Simulation summary

monoclinic Cu2Al2SeSTe2 (C2); r²SCAN+D3(BJ)-ATM; hole mass (harmonic mean over directions): 0.398 m_e
Zr2Ti3Ir (R-3m); r2SCAN; lattice constant a: 5.593 Å; lattice constant c: 12.17 Å; density: 7.829 g/cm³; mean distance to the nearest neighbour: 2.733 Å